{"formula": "S substituting for Si at the (011) twin boundary in C54 TiSi2", "case": "substituting for Si 2.0 Å from the boundary plane, one solute atom per 1.13 nm², with a the shortest axis and c the longest", "xc": "r2SCAN", "remark": "not checked against measurements", "segregation energy from substitutional solution in the TiSi₂ bulk (negative when the solute is bound) [eV]": 0.05}